| Crystal | System | Method | Remark | Segregation energy from a substitutional site in bulk Ir (negative if bound) (most stable site) [eV] |
|---|---|---|---|---|
| Zn solute atom at the [1-10]-axis Σ11 symmetric tilt CSL boundary on the (113) plane of fcc Ir | one solute atom per 0.86 nm² | DFT (PBEsol) | the same calculation in r2SCAN missed its lab check | -0.26 |